[HSE06] KInH (potassium indium hydride) [R-3m, #166], Sr-for-K substitution (Sr_K), 1 in 8: theoretical HOMO-LUMO gap = 0.000 eV
[SOGGA] GaAlAsSb [P3m1, #156]: theoretical HOMO-LUMO gap = 0.000 eV
[mTASK] monazite-type SrSeO4, Sc-for-Sr substitution (Sc_Sr), 1 in 4: theoretical HOMO-LUMO gap = 1.787 eV
[HISS] Mo3Se4 (molybdenum selenide) [R-3, #148], Te-for-Se substitution (Te_Se) (3-fold site), 3.12% Te (remark: doubtful): theoretical HOMO-LUMO gap = 0.155 eV
[optB88-vdW] Mg3Zn4Se7 (magnesium zinc selenide) [R3m, #160], Bi-for-Se substitution (Bi_Se) (site 7 of 7), 1 in 21: theoretical HOMO-LUMO gap = 0.000 eV
[rVV10] Hf2PtS4Se2 [P3m1, #156], As-for-Se substitution (As_Se) (next to 3 Hf), 12.5% As (remark: doubtful: the moment doesn't fit the electron count, so bands are partly filled on this k-mesh): theoretical HOMO-LUMO gap = 0.000 eV
[BEEF-vdW] Zn2SnSiAs4 [I-4], Ge substituting for Si, 1 in 4: theoretical HOMO-LUMO gap = 0.120 eV
[BLYP] CdHg4Se3Te2 [Cm], neutral Te-on-Se antisite (site 2 of 3), 30-atom cell: theoretical HOMO-LUMO gap = 0.000 eV
[HSE06] BaIrSbO6 [P312, #149], neutral O vacancy (V_O), 27-atom cell: theoretical HOMO-LUMO gap = 0.654 eV, M_tot per cell = 4 Bohr magnetons, maximum local spin moment = 1.206 Bohr magnetons
[r2SCAN+D3(BJ)+SOC] Ga3Al2P3Sb2 [Cm], neutral P vacancy (site 1 of 2), 30-atom cell: theoretical HOMO-LUMO gap = 0.000 eV
[HSE06] MgZn3S4 (magnesium zinc sulfide) [P3m1, #156], Bi-for-S substitution (Bi_S) (site 8 of 8), 12.5% Bi: theoretical HOMO-LUMO gap = 0.000 eV
[vdW-DF-cx] Ca6Si2O [P21/c, #14], Cd-for-Ca substitution (Cd_Ca) (site 1 of 3), 1 in 24: theoretical HOMO-LUMO gap = 0.072 eV
[r2SCAN0] HfMoO4 (hafnium molybdenum oxide) [I41/amd, #141], Cr-for-Mo substitution (Cr_Mo), 1 in 4: theoretical HOMO-LUMO gap = 2.519 eV, M_tot per cell = 8 Bohr magnetons, maximum local spin moment = 2.292 Bohr magnetons
[r2SCANh] 6H-SiC, Cd-for-Si substitution (Cd_Si) (site 3 of 3), 1 in 24: theoretical HOMO-LUMO gap = 0.000 eV
[DD-RSH-CAM] Na2MgH4Se2O10 [P-1, #2], Cd-for-Na substitution (Cd_Na), 1 in 4: theoretical HOMO-LUMO gap = 4.969 eV, M_tot per cell = 1 Bohr magnetons, maximum local spin moment = 0.540 Bohr magnetons
[PBE0-1/3] FrTlCl3 (francium thallium chloride) [R-3, #148], Cs-for-Fr substitution (Cs_Fr), 1 in 6: theoretical HOMO-LUMO gap = 3.487 eV
[HSE12s+SOC] W3MoS5Te3 [P3m1, #156], Se-for-Te substitution (Se_Te) (site 1 of 3), 1 in 9: theoretical HOMO-LUMO gap = 0.041 eV
[HSE06] Sr2AlNbO6 [Fm-3m], Ni substituting for Al, 1 in 4: theoretical HOMO-LUMO gap = 0.000 eV, M_tot per cell = 1 Bohr magnetons, maximum local spin moment = 1.198 Bohr magnetons
[r²SCAN] Hf-Zr-Zn compound HfZr4Zn5 [P4/mmm, #123], Ti-for-Hf substitution (Ti_Hf), 1 in 4: theoretical HOMO-LUMO gap = 0.000 eV
[HISS] Ge7Si7C2 [Cm, #8]: theoretical HOMO-LUMO gap = 0.051 eV
[r²SCAN] Hf5RuZn4 [P4/mmm], Nb substituting for Hf (site 1 of 3), 1 in 20: theoretical HOMO-LUMO gap = 0.000 eV
[DD-r2SCANH] Rb4Cl3Br [I4/mmm, #139], S-for-Cl substitution (S_Cl) (site 1 of 2), 1 in 15: theoretical HOMO-LUMO gap = 4.812 eV, M_tot per cell = 1 Bohr magnetons
[HSE06] Ga5SnP2As2Sb2 [Cm, #8], far pair: theoretical HOMO-LUMO gap = 0.000 eV
[HSE06] In2PSb [P1, #1], neutral Sb vacancy (V_Sb) (site 1 of 2), 36-atom cell (remark: doubtful: a missing or small moment may come from starting with too little spin, or none): theoretical HOMO-LUMO gap = 0.000 eV
[HSE06] chalcopyrite CuBS2, Fe-for-B substitution (Fe_B), 1 in 8: theoretical HOMO-LUMO gap = 1.417 eV, M_tot per cell = 5 Bohr magnetons, maximum local spin moment = 3.750 Bohr magnetons
[HISS] α-PbO2-type GeO2, vanadium-for-Ge substitution, 1 in 8: theoretical HOMO-LUMO gap = 4.029 eV, M_tot per cell = 1 Bohr magnetons, maximum local spin moment = 0.854 Bohr magnetons
[MS0] In4NPAs2 [Pm], O substituting for P, 1 in 4: theoretical HOMO-LUMO gap = 0.000 eV
[MS1] PtS (platinum sulfide) [P42/m, #84], Hf-for-Pt substitution (Hf_Pt) (site 1 of 3), 1 in 16: theoretical HOMO-LUMO gap = 0.000 eV
[GGA-PBEsol] Sr2SnO4 (strontium tin oxide) [P42/ncm, #138], Fe-for-Sn substitution (Fe_Sn), 1 in 4: theoretical HOMO-LUMO gap = 0.222 eV
[r2SCAN+D3(BJ)-ATM] zinc-blende HgSe [F-43m], Na substituting for Hg, 1 in 16: theoretical HOMO-LUMO gap = 0.000 eV
[HSE06] Ga3P2As [P63mc, #186], neutral P vacancy (V_P) (site 1 of 2), 36-atom cell: theoretical HOMO-LUMO gap = 0.000 eV, maximum local spin moment = 0.122 Bohr magnetons
[rSCAN] Al8P5Sb3 [Amm2, #38], neutral P interstitial (P_i), 32-atom cell: theoretical HOMO-LUMO gap = 0.000 eV